Task: estimate the PBEsol result for Hf-doped rutile TiO₂ (6 Hf replacing Ti in 8 formula units) (one SQS supercell relaxed to zero stress, Cm symmetry, parent rutile axes, a ≤ b) (remark: not checked against measurements; the cell is polar, so this may be a frozen ferroelectric's response; undoped rutile TiO2 comes out much too soft; includes local shifts around the defects).
Answer: ionic polarisation using formal charges 7.7 μC cm⁻²

Q: What does PBEsol give for a coherent, periodic (111) multilayer of perovskite-phase SrTiO₃ and LaAlO₃ (2/2 periodicity in cation planes, stress-free cell, space group P1, pseudocubic frame with a ≤ b ≤ c) (remark: not checked against measurements; functionals give different space groups; the cell is polar, so this may be a frozen ferroelectric's response; omits the quantum motion that keeps real SrTiO3 non-polar)?
A: The ionic polarisation using formal charges is 4.6 μC cm⁻².

Task: estimate the PBEsol result for Sn-substituted perovskite SrTiO₃ (1 Sn on Ti sites per 8 formula units) (stress-free, space group R3, pseudocubic axes a ≤ b ≤ c) (remark: not checked against measurements; the cell is polar, so this may be a frozen ferroelectric's response; omits the quantum motion that keeps real SrTiO3 non-polar; includes local shifts around the defects).
Answer: ionic polarisation using formal charges 13.8 μC cm⁻²

Q: What does LDA give for Hf-substituted perovskite SrTiO₃ (4 Hf on Ti sites per 8 formula units) (monoclinic Cc, single special quasirandom structure at zero stress, pseudocubic axes a ≤ b ≤ c) (remark: not checked against measurements; the cell is polar, so this may be a frozen ferroelectric's response; its symmetry isn't settled; omits the quantum motion that keeps real SrTiO3 non-polar; includes local shifts around the defects)?
A: The ionic polarisation using formal charges is 9.8 μC cm⁻².

Task: estimate the PBEsol result for Mg-doped rutile TiO₂ with 1 Mg replacing Ti and 1 O vacancy per 8 formula units (film orientation: (110), biaxial strain: 0%, space group: Cm, configuration: lowest in energy found, axes: ideal rutile cell with a ≤ b) (remark: not checked against measurements; for one orientation of the dopants; the cell is polar, so this may be a frozen ferroelectric's response; undoped rutile TiO2 comes out much too soft; includes local shifts around the defects).
Answer: ionic polarisation using formal charges 16.1 μC cm⁻²

Q: What does r2SCAN+rVV10 give for perovskite SrTiO3 ((111) film at 0% biaxial strain, space group R3c, pseudocubic axes a ≤ b ≤ c) (remark: not checked against measurements; functionals disagree on whether it's polar; the cell is polar, so this may be a frozen ferroelectric's response; its symmetry isn't settled; omits the quantum motion that keeps real SrTiO3 non-polar)?
A: The ionic polarisation using formal charges is 8.6 μC cm⁻².

Q: What does r2SCAN+rVV10 give for perovskite SrTiO₃ with 1 La_Sr and 1 Li_Sr substitutions in 4 formula units (most favorable arrangement found, cell and ions relaxed, space group Cm (No. 8), referred to pseudo-cubic axes a ≤ b ≤ c) (remark: not checked against measurements; the cell is polar, so this may be a frozen ferroelectric's response; omits the quantum motion that keeps real SrTiO3 non-polar; includes local shifts around the defects)?
A: The ionic polarisation using formal charges is 32.5 μC cm⁻².

Q: What does LDA give for the 8-formula-unit perovskite SrTiO₃ cell containing 1 In in place of Ti and 1 H on interstitial sites (zero-stress geometry in P1, lowest-energy atomic arrangement found, axes chosen so that a_pc ≤ b_pc ≤ c_pc) (remark: not checked against measurements; the cell is polar, so this may be a frozen ferroelectric's response; omits the quantum motion that keeps real SrTiO3 non-polar; includes local shifts around the defects)?
A: The ionic polarisation using formal charges is 13.0 μC cm⁻².

Task: estimate the r2SCAN+rVV10 result for a superlattice built from repeated rutile TiO₂/HfO₂ (110) bilayers (1/3 cation-layer repeat, stress σ = 0, SG Pm, ideal rutile axes, a ≤ b) (remark: not checked against measurements; the cell is polar, so this may be a frozen ferroelectric's response; undoped rutile TiO2 comes out much too soft).
Answer: ionic polarisation using formal charges 8.7 μC cm⁻²

Q: What does PBEsol give for the rutile polymorph of TiO₂ ((100) film strained 25% of the way to the lattice of RhO2, space group Pnn2, the ideal rutile cell's axes) (remark: not checked against measurements; functionals disagree on whether it's polar; the cell is polar, so this may be a frozen ferroelectric's response; undoped rutile TiO2 comes out much too soft)?
A: The ionic polarisation using formal charges is 12.6 μC cm⁻².

Task: estimate the LDA result for anatase TiO2 with 2 V for Ti and 2 N for O in 8 formula units (lowest arrangement found, stress-free, space group P21, the ideal anatase cell's axes a ≤ b) (remark: not checked against measurements; the cell is polar, so this may be a frozen ferroelectric's response; includes local shifts around the defects).
Answer: ionic polarisation using formal charges 10.9 μC cm⁻²

Task: estimate the r2SCAN+rVV10 result for anatase TiO₂ co-doped with 1 La and 1 Ta on Ti sites per 16 formula units (most favorable arrangement found, C2 symmetry, no external stress, a ≤ b in the ideal anatase frame) (remark: not checked against measurements; the cell is polar, so this may be a frozen ferroelectric's response; includes local shifts around the defects).
Answer: ionic polarisation using formal charges 3.4 μC cm⁻²

Q: What does PBEsol give for the rutile polymorph of TiO₂ ((110) film strained 50% of the way to the lattice of SnO2, space group Ima2, the ideal rutile cell's axes a ≤ b) (remark: not checked against measurements; the cell is polar, so this may be a frozen ferroelectric's response; its symmetry isn't settled; undoped rutile TiO2 comes out much too soft)?
A: The ionic polarisation using formal charges is 40.0 μC cm⁻².

Q: What does LDA give for (Al + Mo)-doped rutile TiO₂ (8-f.u. cell, Ti sites substituted with 2 Al and 1 Mo) (Imm2 symmetry, lowest in energy of the configurations tested, relaxed at zero stress, axes as in ideal rutile (a ≤ b)) (remark: not checked against measurements; the cell is polar, so this may be a frozen ferroelectric's response; undoped rutile TiO2 comes out much too soft; includes local shifts around the defects)?
A: The ionic polarisation using formal charges is 6.9 μC cm⁻².

Q: What does r2SCAN+rVV10 give for Ba-substituted perovskite SrTiO₃ (3 Ba on Sr sites per 4 formula units) (lowest arrangement found, (110) film at -2% biaxial strain, space group Pmm2, pseudocubic axes a ≤ b) (remark: not checked against measurements; for one orientation of the dopants; the cell is polar, so this may be a frozen ferroelectric's response; omits the quantum motion that keeps real SrTiO3 non-polar; includes local shifts around the defects)?
A: The ionic polarisation using formal charges is 19.1 μC cm⁻².

Q: What does r2SCAN+rVV10 give for anatase TiO2 with 1 Ba for Ti and 1 O vacancy in 8 formula units (lowest arrangement found, stress-free, space group Cm, the ideal anatase cell's axes a ≤ b) (remark: not checked against measurements; the anatase cell is probably only metastable; the anatase cell is partly reconstructed; an anion lies between two sites, so this means little; functionals give different space groups; the cell is polar, so this may be a frozen ferroelectric's response; includes local shifts around the defects)?
A: The ionic polarisation using formal charges is 43.7 μC cm⁻².